Calculated properties

Formula, Functional, Remark, Result
amorphous Si86P14 oxide, r2SCAN+rVV10, a learned potential made the glass; the cells have voids; this method failed its lab check; its conductivities tend to be low, harmonic (Allen-Feldman) thermal conductivity at 600 K 1.04 W m-1 K-1
amorphous Al52P27B21 oxide, r2SCAN+rVV10, a learned potential made the glass; this method failed its lab check; its conductivities tend to be low, harmonic (Allen-Feldman) thermal conductivity at 100 K 0.400 W m-1 K-1; harmonic (Allen-Feldman) thermal conductivity at 150 K 0.561 W m-1 K-1; harmonic (Allen-Feldman) thermal conductivity at 200 K 0.678 W m-1 K-1; harmonic (Allen-Feldman) thermal conductivity at 250 K 0.763 W m-1 K-1; harmonic (Allen-Feldman) thermal conductivity at 400 K 0.914 W m-1 K-1; harmonic (Allen-Feldman) thermal conductivity at 500 K 0.968 W m-1 K-1
"amorphous Si–Zr–Al–O–N (27.6 at.% Si, 7.2 at.% Zr, 5.2 at.% Al, 25.2 at.% O and 34.8 at.% N)", r2SCAN+rVV10, a learned potential made the glass; this method failed its lab check; its conductivities tend to be low, harmonic (Allen-Feldman) thermal conductivity at 100 K 0.409 W m-1 K-1; harmonic (Allen-Feldman) thermal conductivity at 150 K 0.624 W m-1 K-1; harmonic (Allen-Feldman) thermal conductivity at 200 K 0.789 W m-1 K-1; harmonic (Allen-Feldman) thermal conductivity at 250 K 0.913 W m-1 K-1; harmonic (Allen-Feldman) thermal conductivity at 400 K 1.13 W m-1 K-1; harmonic (Allen-Feldman) thermal conductivity at 500 K 1.21 W m-1 K-1
"amorphous Al–Mg–O (35.4 at.% Al, 5.8 at.% Mg and 58.8 at.% O)", r2SCAN+rVV10, a learned potential made the glass; this method failed its lab check; its conductivities tend to be low, harmonic (Allen-Feldman) thermal conductivity at 600 K 1.89 W m-1 K-1
"amorphous In–Si–O (29 at.% In, 9.2 at.% Si and 61.8 at.% O)", r2SCAN+rVV10, a learned potential made the glass; this method failed its lab check; its conductivities tend to be low, harmonic (Allen-Feldman) thermal conductivity at 100 K 0.393 W m-1 K-1; harmonic (Allen-Feldman) thermal conductivity at 150 K 0.503 W m-1 K-1; harmonic (Allen-Feldman) thermal conductivity at 200 K 0.577 W m-1 K-1; harmonic (Allen-Feldman) thermal conductivity at 250 K 0.627 W m-1 K-1; harmonic (Allen-Feldman) thermal conductivity at 400 K 0.706 W m-1 K-1; harmonic (Allen-Feldman) thermal conductivity at 500 K 0.730 W m-1 K-1
"amorphous Al–Hf–Sr–O (29.7 at.% Al, 5.9 at.% Hf, 4 at.% Sr and 60.4 at.% O)", r2SCAN+rVV10, a learned potential made the glass; this method failed its lab check; its conductivities tend to be low, harmonic (Allen-Feldman) thermal conductivity at 600 K 1.22 W m-1 K-1
amorphous AsSe (atomic ratio As:Se = 7:93), r2SCAN+rVV10, a learned potential made the glass; this method failed its lab check; its conductivities tend to be low, harmonic (Allen-Feldman) thermal conductivity at 100 K 0.122 W m-1 K-1; harmonic (Allen-Feldman) thermal conductivity at 150 K 0.127 W m-1 K-1; harmonic (Allen-Feldman) thermal conductivity at 200 K 0.130 W m-1 K-1; harmonic (Allen-Feldman) thermal conductivity at 250 K 0.131 W m-1 K-1; harmonic (Allen-Feldman) thermal conductivity at 400 K 0.132 W m-1 K-1; harmonic (Allen-Feldman) thermal conductivity at 500 K 0.133 W m-1 K-1
"amorphous Si–Al–La–O–N (20.7 at.% Si, 13.8 at.% Al, 6.1 at.% La, 36.3 at.% O and 23.2 at.% N)", r2SCAN+rVV10, a learned potential made the glass; this method failed its lab check; its conductivities tend to be low, harmonic (Allen-Feldman) thermal conductivity at 600 K 1.18 W m-1 K-1